ZnWO4 (space group P2/c), temperature: 1600 / PET-MAD / thermal expansion anisotropy (α_max − α_min along the cell axes) from 300 K to 1600 K in MD with a universal potential: 9.0 ppm/K